DFT results

Within BEEF-vdW, Au3Sn (Fm-3m) is found to have a lowest optical phonon at the zone centre (negative if imaginary) of 68.60 cm⁻¹. Within rev-vdW-DF2, Pd$_2$Se$_3$ (Cmcm, #63) is found to have a formation energy of -0.26 eV per atom. Na$_2$LiWO$_3$H$_3$ (R3, #146) was studied in DFT-PBEsol, where its theoretical band gap equals 3.31 eV. Ti$_3$VCN (Amm2, #38) was studied in MACE-MPA-0 (machine-learned potential) (remark: without LO-TO splitting), where its highest zone-center phonon equals 600 cm⁻¹. CoPtAl$_2$ (P2$_1$, #4) was studied in PBEsol+DMFT, where its largest lasting moment of a d shell in the paramagnet equals 0.415 μB, its largest instantaneous moment of a d shell equals 1.386 μB and its mass enhancement of the quasiparticles equals 1.573. When In2O3 (Ia-3) is measured, the optical gap is 3.7 eV. In$_2$O$_3$ (C2/m, #12) was studied in hybrid DFT (HSE06), where its theoretical smallest direct gap equals 2.169 eV. Within PET-OMat-S (machine-learned potential), Ti$_2$SbBi (R$\bar{3}$m, #166) is found to have a volume of 23.1 Å³ per atom. Within HSE06+D3, C$_{16}$H$_{11}$N$_3$ (P$\bar{1}$, #2) (at 4 GPa) is found to have a theoretical band gap of 2.22 eV. Within DFT (r2SCAN), La$_2$PdZnO$_6$ (R$\bar{3}$, #148) is found to have a formation energy of -2.47 eV per atom. Within DFT (LDA), MoSn$_2$Se$_3$Te$_3$ (P3m1, #156) is found to have a volume of 25.5 Å³ per atom. Within TM, GeWF$_6$ (R$\bar{3}$, #148) is found to have a density of states within about 0.2 eV of the Fermi level of 1.748 states/eV per atom. Within MACE-MPA-0 (machine-learned potential), Mg$_2$Ti$_2$Ir$_2$InAl (P$\bar{4}$m2, #115) (+0.5% biaxial strain in the (001) plane) is found to have an energy relative to the unstrained cell of 0.231 meV/atom and a mean in-plane stress, positive in tension of 0.458 GPa.